According to DFT (PBE), orthorhombic ordered Hf0.5Ti0.5Si2 (space group Amm2, no. 38) (+3% isotropic strain within the (001) plane) has a cell volume per atom of 16.0 Å³ per atom.